Calculated properties

Compound; Space group; System; Functional; Remark; Result
LiVO₂(TeO₃); P2₁2₁2₁, no. 19; substitutional silicon impurity at the vanadium site (Si_V); r²SCAN with HSE06 band edges; -; PL FWHM (300 K, electron capture, initial charge 0) 0.71 eV
V9S8; P1; (001) surface, ending in V2S2 over S, from the bulk band edges; HSE06; -; electron affinity (EA) 3.79 eV
zinc cyanamide (ZnCN₂); I-42d, no. 122; substitutional lithium impurity at the zinc site (LiZn), in equilibrium with the host's decomposition products; r²SCAN with HSE06 band edges; further charges may be stable; "formation energy at the VBM for charge state +1 2.71 eV; formation energy at the VBM for charge state 0 2.08 eV; formation energy at the VBM for charge state -1 3.17 eV"
Ge₈Te₇Se; R3m, no. 160; -; r²SCAN+rVV10; -; calculated energy gap including spin-orbit interaction 0.35 eV
Bi2TiO5; Cmc21; (110) surface, ending in Bi over O, from the bulk band edges; HSE06; -; electron affinity (EA) 2.37 eV
Bi₂TeO₆; P2₁/c, no. 14; tellurium on the bismuth site (TeBi), in equilibrium with the host's decomposition products; r²SCAN with HSE06 band edges; further charges may be stable; "formation energy at the VBM for charge state +1 -1.24 eV; formation energy at the VBM for charge state 0 2.56 eV; formation energy at the VBM for charge state -1 5.78 eV"
lanthanum cobalt germanide (LaCoGe₃); I4mm, no. 107; neutral vacancy on the germanium sublattice (VGe), 2a site (0, 0, 0.57), Ge-rich conditions; r2SCAN; -; E_form 1.71 eV
mercury palladium bromide (HgPdBr₄); P2₁/c, no. 14; -; r²SCAN+rVV10; -; atomic volume 27.7 Å³ per atom